First-principles data

Ba3La (space group P-6m2) by HSE06 -> volume 56 Å3/atom
BaAg2SiSTe3 (space group Cm, No. 8) by MACE-MPA-0 (machine-learned potential) -> modulus of rigidity (Hill average) 9.37 GPa, Young's modulus (Voigt–Reuss–Hill average) 25.44 GPa, Poisson's ratio ν_H in the Hill approximation 0.357, polycrystalline P-wave velocity 2.812 km/s, transverse sound velocity v_t of the polycrystalline aggregate 1.325 km/s, θ_D from elastic constants 141.4 K
HgZnSn2P4 (space group I-4) by HSEsol -> calculated E_g^dir 1.100 eV, hole effective mass (harmonic mean over directions) 0.158 mₑ
AuCuGa (space group P3m1, No. 156) by PBEsol -> volume 15 Å3/atom
Ba2InAsO6 (space group Fm-3m) by r2SCAN (remark: doubtful) -> hole effective mass (harmonic mean over directions) 1.189 mₑ
Ba3BSbO3 (space group P63/mmc, No. 194), keeping the Sr3BSbO3 lattice by HSE06 -> calculated E_g^dir 2.257 eV
rock salt PbTe (space group Fm-3m, No. 225), ε_[110] = +2.25%, uniaxial by PET-OMat-S (machine-learned potential) -> ΔE vs. the undeformed cell 1.832 meV per atom, tension-positive uniaxial stress 0.732 GPa
Al2Ge (space group P-3m1, No. 164) by LDA -> lowest optical phonon frequency at Γ (imaginary shown as negative) 186.9 1/cm
Sr3CaO8 (space group P2) by HSE06 -> crystallographic density D_x 4.110 g/cm^3, mean NN distance 1.811 Å, a-axis length 7.054 Å, unit-cell edge length b 3.810 Å, c 7.318 Å, β (conventional cell) 117.7 °
PdNiGe (space group P4/nmm, No. 129), ε_[110] = +1.5%, uniaxial by TASK -> mean density of states in a window of roughly ±0.2 eV centred on E_F 0.154 states/eV per atom
ScInN2 (space group P4/nmm) by HSE06 -> calculated E_g^dir 1.716 eV
Ta10PdPt (space group C2/m, No. 12) by rev-vdW-DF2 -> mean density of states in a window of roughly ±0.4 eV centred on E_F 0.875 states/eV per atom
CaLa2Zn (space group P4mm) by SCAN (remark: doubtful: it includes the strain energy of another functional's geometry) -> ΔH_f -0.1 eV/atom
TiAgAl2 (space group P4/mmm, No. 123) by r2SCAN -> single-crystal elastic constant C13 101.0 GPa, single-crystal elastic constant C33 137.3 GPa, single-crystal elastic constant C44 82.55 GPa, Poisson's ratio ν_H in the Hill approximation 0.296, polycrystalline P-wave velocity 5.930 km/s, transverse sound velocity v_t of the polycrystalline aggregate 3.192 km/s
Ba2SrNa (space group F-43m, No. 216) by PBEsol -> ΔH_f 0.1 eV/atom
Rb2CaMgF6 (space group Fm-3m, No. 225) by r²SCAN+D3(BJ) (remark: without LO-TO splitting) -> ω_max(Γ) 488 1/cm